Task: estimate the DFT-r2SCAN result for a random alloy of Hf0.75Nb0.25O2 in P21/c.
Answer: mixing energy 17.7 meV atom⁻¹, interaction parameter Ω 0.283 eV per shared site, mass density 9.16 g/cm³ and deviation from Vegard's law, (V − V_Vegard)/V_Vegard 0.6 %

Q: What does DFT-r2SCAN give for a random solid solution of V2.5Mn2.5SiB2 in No. 140?
A: The mixing energy is 15.0 meV atom⁻¹, the interaction parameter Ω is 0.096 eV per shared site, the net spin magnetization is 0.55 Bohr magnetons per atom, the mass density is 6.13 g/cm³ and the deviation from Vegard's law, (V − V_Vegard)/V_Vegard is 0.5 %.

Q: What does DFT-r2SCAN give for a random alloy of Ge0.738Ti0.262O2 in P42/mnm?
A: The mixing energy is 18.4 meV atom⁻¹, the interaction parameter Ω is 0.285 eV per shared site, the mass density is 5.66 g/cm³ and the deviation from Vegard's law, (V − V_Vegard)/V_Vegard is 0.2 %.

Q: What does DFT-r2SCAN give for a random solid solution of Ag0.5Ga1.5O3 in No. 12 (remark: The cell didn't keep the structure that is given, since its atoms moved up to 0.9 Å from their sites, so its values are those of a distorted form)?
A: The mixing energy is 58.2 meV atom⁻¹, the interaction parameter Ω is 0.775 eV per shared site, the net spin magnetization is 0.03 Bohr magnetons per atom, the mass density is 6.18 g/cm³ and the deviation from Vegard's law, (V − V_Vegard)/V_Vegard is 0.1 %.